RPBE+D3 run on Be₂CaGe₂ (space group P4/nmm, #129), (100) facet, 7.9 Å thick layer (remark: doubtful) finished: density of electronic states g(E) within roughly 0.2 eV on either side of the Fermi level = 0.266 states/eV per atom
rev-vdW-DF2 run on Zr2N (space group P42/mnm), (001) surface, 8.2 Å film finished: density of electronic states g(E) within roughly 0.2 eV on either side of the Fermi level = 0.936 states/eV per atom
PW91 run on Ga₂NbSc (space group P4/mmm, #123), (110) facet, 10.2 Å thick layer finished: density of electronic states g(E) within roughly 0.2 eV on either side of the Fermi level = 0.721 states/eV per atom
PBE run on NiZrSi₂ (space group Pmn2₁, #31), (100) facet, 7.7 Å thick layer finished: density of electronic states g(E) within roughly 0.2 eV on either side of the Fermi level = 0.343 states/eV per atom
PW91 run on WTaSi₄ (space group C2/m, #12), (100) facet, 16.0 Å thick layer finished: density of electronic states g(E) within roughly 0.2 eV on either side of the Fermi level = 0.434 states/eV per atom
LDA run on rock-salt hafnium monocarbide (space group Fm3̄m, #225), (001) facet, 9.3 Å thick layer finished: density of electronic states g(E) within roughly 0.2 eV on either side of the Fermi level = 0.153 states/eV per atom
PBE+D3(BJ) run on Al₃Ag (space group C2/m, #12), (010) facet, 8.9 Å thick layer finished: density of electronic states g(E) within roughly 0.2 eV on either side of the Fermi level = 0.320 states/eV per atom
PBE run on CeNi2As2 (space group I4/mmm) (remark: doubtful) finished: density of electronic states g(E) within roughly 0.2 eV on either side of the Fermi level = 0.371 states/eV per atom, spin polarization P close to the Fermi level = -4.70 %
PBE run on Cu₂MoTi (space group Pmn2₁, #31) finished: density of electronic states g(E) within roughly 0.2 eV on either side of the Fermi level = 1.125 states/eV per atom
PBE run on MoSi3C4 (space group P3m1), (11-20) surface, 7.8 Å film finished: density of electronic states g(E) within roughly 0.2 eV on either side of the Fermi level = 0.272 states/eV per atom
PBE run on PbAg (space group Pm3̄m, #221), (110) facet, 12.9 Å thick layer finished: density of electronic states g(E) within roughly 0.2 eV on either side of the Fermi level = 0.407 states/eV per atom
PBE run on zirconium cobalt hydride (space group Cmcm, #63), (100) facet, 7.1 Å thick layer finished: density of electronic states g(E) within roughly 0.2 eV on either side of the Fermi level = 0.427 states/eV per atom, spin polarization P close to the Fermi level = 27.42 %, largest atomic spin magnetic moment = 0.746 μ_B
PW91 run on NiPtRu₂ (space group C2/m, #12) finished: density of electronic states g(E) within roughly 0.2 eV on either side of the Fermi level = 1.493 states/eV per atom, avg. Fermi velocity vF = 2.963 10⁵ m/s
PBEsol run on AuCoMoTi (space group P4mm, #99), (110) facet, 6.7 Å thick layer finished: density of electronic states g(E) within roughly 0.2 eV on either side of the Fermi level = 1.287 states/eV per atom
PBEsol run on η-Sn₄Au (space group Ccce, #68), (001) facet, 9.8 Å thick layer finished: density of electronic states g(E) within roughly 0.2 eV on either side of the Fermi level = 0.484 states/eV per atom
PBEsol run on AgLi, (001)-oriented film, approx. thickness 9 Å, Cd instead of the outermost Ag (remark: doubtful) finished: density of electronic states g(E) within roughly 0.2 eV on either side of the Fermi level = 0.501 states/eV per atom